Computed values

Formula; Space group; Case; Method; Calculated bandgap energy [eV]; lab value
Cd3S2Se; Cmc21; -; r2SCAN0; 2.92; -
Ga2In2S3Se; R3m; (0001) in-plane biaxial strain of +2%, no out-of-plane cell relaxation; r2SCAN0; 2.24; -
CdCuAgGeSe2S2; C2; -; HSE06 hybrid DFT; 1.13; -
K2HgSiSe4; I-42m; +2.4% uniaxial strain along [001], other dimensions held; M11; 6.80; -
Ba2SnO4; Pbam; -; DFT-LDA; 1.98; -
NaKRbF3; Imm2; -; SCAN+rVV10; 6.05; -
Co4Ca2B4ON; Cmmm; +2.4% [100] uniaxial strain, lateral dimensions fixed; DFT-LDA; 0.00; -
InAgTe2; I-42m; under biaxial strain of -1% in the (110) plane; DD-r2SCANH; 1.90; unstrained InAgTe2 (I-42d): band gap 0.95 eV (300 K, thermal gap)
NiLaSb2; P4/nmm; under biaxial strain of +1% in the (110) plane; HSE06 hybrid DFT; 0.00; -
NbNaN2; R-3m; -; GLLB-SC; 2.28; -
AlTiN2; P4/mmm; -; HSE06 hybrid DFT; 0.00; -
TiVSiC3; P3m1; at a pressure of 1.5 GPa; r2SCAN meta-GGA; 0.00; -
GaAlIn2Se6; P1; -; HSEsol; 1.92; -
cubic BiCaAu; -; -; HSEsol; 0.00; -
KGeO6I; P312; +2.4% uniaxial strain parallel to [1-100]; HSE06 hybrid DFT; 4.62; -
K4CdP2; R-3m; -; GW (G₀W₀@PBEsol); 1.77; -